Sc3SiC [Pm-3m], neutral missing C atom, 35-atom supercell, referenced to the pure elements / PET-OMAD-S (machine-learned potential) / ΔEf 2.29 eV
Sn5Ag6 [C2/c], neutral missing Sn atom (site 3 of 3), Sn-rich limit, 44-atom supercell / DFT (r2SCAN) / ΔEf 0.70 eV
PdCoZr4 [P4/mcc], neutral Co-on-Pd antisite defect, 24-atom supercell, referenced to the pure elements / PET-OMat-S (machine-learned potential) / ΔEf 0.81 eV
Sn3Ge3Si8 [P1], neutral Ge-on-Si antisite (site 2 of 8), 42-atom cell, from the pure elements / PET-MAD-S 1.6 (machine-learned potential) / ΔEf -0.06 eV
AlYO2S [P4mm], neutral missing O atom, 40-atom supercell, referenced to the pure elements / DFT-PBEsol / ΔEf 6.14 eV
InZr4N3 [P63/mmc], neutral interstitial In, 48-atom supercell, referenced to the pure elements / DFT (r2SCAN) / ΔEf 4.16 eV
Ti4HfC5 [I4/m], neutral missing Ti atom, 40-atom supercell, referenced to the pure elements / PET-MAD-S 1.6 (machine-learned potential) / ΔEf 8.90 eV
Au5Cu3Sn8 [P3m1], neutral N interstitial, 48-atom cell, from the pure elements / DFT-PBEsol / ΔEf 2.11 eV
Al4In2AsSb5 [P1], neutral As-on-Sb antisite defect (site 1 of 5), 24-atom supercell, referenced to the pure elements / MACE-MPA-0 (machine-learned potential) / ΔEf -0.34 eV
AuCo2Sc5 [Fmmm], neutral Au-on-Sc antisite defect (site 3 of 3), 32-atom supercell, referenced to the pure elements / hybrid DFT (HSE06) (remark: doubtful: it includes the strain energy of another functional's geometry) / ΔEf -0.48 eV
Sn2Si2Ge3 [P1], neutral missing Ge atom (site 5 of 6), 42-atom supercell, referenced to the pure elements / DFT (LDA) (remark: doubtful: it includes the strain energy of another functional's geometry) / ΔEf 2.52 eV
RbLi2InCl6 [R-3], neutral H interstitial, 30-atom cell, from the pure elements / DFT (r2SCAN) / ΔEf 2.02 eV
Al4Cu2Rh [Cmmm], neutral missing Al atom (12-fold site), 42-atom supercell, referenced to the pure elements / vdW-DF (remark: doubtful: it includes the strain energy of another functional's geometry) / ΔEf 1.27 eV
magnesium carbonate (MgCO3) [P321], neutral missing O atom (site 2 of 2), 45-atom supercell, referenced to the pure elements / DFT-PBEsol / ΔEf 5.06 eV
Al7Ag4Ca3 [P-1], neutral missing Ca atom (17-fold site), 28-atom supercell, referenced to the pure elements / DFT-PBEsol / ΔEf 2.59 eV
Ni5Pt3GeSi3 [Pm], neutral Ge-on-Si antisite defect (next to 6 Ni and 3 Pt), 24-atom supercell, referenced to the pure elements / DFT (LDA) (remark: doubtful: it includes the strain energy of another functional's geometry) / ΔEf 0.84 eV